## Li2WO4 (space group C2/m)
r2SCANh results
calculated E_g^dir: 3.75 eV
calculated electronic band gap E_g with SOC included: 3.40 eV
density: 5.93 g/cm3
ΔE vs. competing phases: 63 meV per atom
experimental value: Li2WO4 (R-3): optical gap 3.5 eV (indirect-transition Tauc fit, Kubelka-Munk Tauc plot)

## hexagonal Ti4GeB2N2 (space group P-6m2)
r²SCAN results
density: 5.45 g/cm3
ΔE vs. competing phases: 52 meV per atom
cohesive energy per atom: 6.29 eV per atom
density of states at the Fermi level: 0.48 per eV per atom

## Y5Ir2Si (space group I4/mcm)
r²SCAN results
incompressibility: 74 GPa

## NdZnSi (space group P-6m2)
r²SCAN results
density: 6.19 g/cm3
ΔE vs. competing phases: -42 meV per atom
density of states at the Fermi level: 0.47 per eV per atom

## monoclinic RuInGa2 (space group P21/c), temperature: 300, carriers: holes, doping: 19
r²SCAN results
AMSET hole mobility along the second-best axis at 300 K: 192 cm²/(V s)
POP share of the total hole scattering rate at 300 K (pure crystal): 97 %
inverse hole lifetime due to polar phonons in the impurity-free crystal at 300 K: 18.8 per ps
hole mobility at p = 10¹⁹ cm⁻³ and 300 K (AMSET): 159 cm²/(V s)
p-type conductivity at p = 10¹⁹ cm⁻³ and 300 K (AMSET): 254 S/cm
doping-optimised p-type AMSET power factor along the most favourable axis at 300 K: 35.1 μW/(cm K²)

## MoO3 (space group R3c), temperature: 300
r2SCAN+U results
phonon thermal conductivity κ_ph in the direction where it is highest, from the Boltzmann equation with r2SCAN+U at 300 K: 5.64 W/(m·K)
r2SCAN+U BTE mean phonon thermal conductivity at 300 K neglecting phonon-isotope scattering: 5.69 W/(m·K)
4-phonon to total scattering rate ratio τ_4ph⁻¹/τ_tot⁻¹ for heat-carrying modes (phonon BTE, r2SCAN+U, 300 K): 9.0 %
phonon mean free path at 50% cumulative lattice thermal conductivity at 300 K (BTE, r2SCAN+U): 10.7 nm
κ_L along a at 300 K (BTE, r2SCAN+U): 5.64 W/(m·K)
κ_lat,b (300 K, BTE, r²SCAN+U): 5.64 W/(m·K)

## orthorhombic V2O3 (space group Ibca)
r2SCAN+U with independent particles and r2SCAN+U's gap, at long wavelengths results
long-wavelength birefringence in the independent-particle approximation: 0.056
n(0) (IPA): 2.47

## tetragonal ordered Cd0.5Zn0.5SiAs2 (space group I-4)
r²SCAN results
cell volume per atom: 23 Å^3/atom

## (201) monoclinic PdSiSe3 surface (space group C2/m)
r2SCAN+rVV10 results
surface energy: 0.2 J m-2

## monoclinic GaAl2Sb3 (space group Cc)
an independent-particle absorption spectrum (r2SCAN, shifted to HSE06's gap) results
calculated absorption onset relative to the band gap: 0.28 eV
birefringence Δn at 589 nm: 0.056
index of refraction n for 589 nm light: 4.06

## rhombohedral CaTaN2 (space group R-3m)
r²SCAN results
calculated energy band gap: 0.0 eV

## tetragonal SrCu2O2 (space group I41/amd)
r2SCAN+U results
magnetic moment per atom: 0.0 μB per atom

## BaCu2O4 (space group Cmmm), temperature: 900, bands: hse06, carriers: electrons, doping: 19
r2SCAN's bands fitted to HSE06's (with spin-orbit coupling) results
band gap used in the calculation (HSE06 with spin-orbit coupling): 2.67 eV

## trigonal ScGeS3 (space group P-31m)
G₀W₀@r2SCAN, with spin-orbit coupling where it matters, averaged at 300 K, over all directions results
direction-averaged hole mass from G0W0: 1.73 m_e

## CoAl5(BO3)6 (space group P21/c)
r²SCAN results
shear elastic modulus: 154 GPa
elastic modulus: 378 GPa

## (100) tetragonal ZrNb9 surface (space group P4/m), another cut
r²SCAN results
surface energy: 2.2 J m-2

## tetragonal CoRuN2 (space group I-42d)
r²SCAN results
magnetic moment per atom: 0.2 μB per atom

## (110) orthorhombic ZnBe2N2 surface (space group Cmc21)
r²SCAN results
surface energy: 0.9 J m-2

## Pr2Zn4AsSe3S2 (space group R3m), (0001) surface
GGA-PBEsol results
surface energy: 0.6 J m-2

## InF3 (space group R-3c)
r²SCAN results
DOS effective mass of electrons m_de: 0.50 m_e
density of states effective mass of holes m_dh: 11.00 m_e
effective electron mass m_n* in the direction of lowest mass: 0.47 m_e
maximum directional electron effective mass: 0.53 m_e
magnitude of the exchange splitting of the conduction band edge: 0.00 eV
smallest separation ΔE_min to the next band for near-edge hole states: 0.00 eV

## body-centered cubic Hg
r²SCAN results
shear elastic modulus: 3 GPa
elastic modulus: 9 GPa
experimental value: Hg (solid, R-3m): Young's modulus 27.4 GPa (83 K)

## (01-15) rhombohedral HfZrOsPdSb2 surface (space group R3m)
GGA-PBEsol results
remark: may be polar
surface energy: 1.8 J m-2

## monoclinic Hg3MoO4 (space group P2/c)
r2SCAN+rVV10 results
magnetic moment per atom: 0.0 μB per atom

## Na4Cu2TiGeO8 (space group P-1)
r2SCAN+U results
remark: without LO-TO splitting
highest optical phonon frequency at Γ: 643 cm^-1

## cubic VF2 (space group Pa-3)
r²SCAN results
incompressibility: 121 GPa

## hexagonal CoAl6Si2 (space group P-62m)
anisotropic Eliashberg theory in r2SCAN results
anisotropic Eliashberg T_c (r2SCAN, with any spin-orbit correction): 0.0 K

## tetragonal YCrO4 (space group I41/a)
LAK results
remark: the magnetic order is undecided
maximum local magnetic moment: 0.81 μB
μ_0M_s: 0.00 T
energy of the lowest non-ferromagnetic order relative to the ferromagnetic state: -1 meV per magnetic atom

## BiSe (space group Fm-3m)
G₀W₀@r2SCAN results
G0W0 quasiparticle lifetime of electrons 2 eV above the Fermi level: 3.3 fs
λ_IMFP of electrons at an energy of 2 eV (G0W0): 4.2 nm
λ_IMFP of electrons at an energy of 5 eV (G0W0): 2.5 nm
G0W0 hole lifetime at 2 eV: 20.8 fs
inelastic scattering length of holes at 2 eV in the G0W0 approximation: 10.5 nm

## YPt2CdBi2 (space group I-42d), gap: HSE06
r2SCAN+rVV10, with independent particles results
thickness giving an optical density (OD) of 3 at a wavelength of 193 nm: 48 nm
film refractive index at 193 nm: 1.54
film k at 193 nm: 2.27

## tetragonal Ba3FeMo2O9 (space group P4mm)
r²SCAN results
magnetic moment per atom: 0.0 μB per atom

## tetragonal K2ZnV2O7 (space group P42/mnm), temperature: 300
Boltzmann equation in r2SCAN+U results
mean fractional linewidth ⟨Γ/ω⟩ at T = 300 K from the r2SCAN+U phonon Boltzmann equation: 10.47 %

## (103) tetragonal YCo2Si2 surface (space group I4/mmm), no spin
GGA-PBEsol results
surface energy: 2.0 J m-2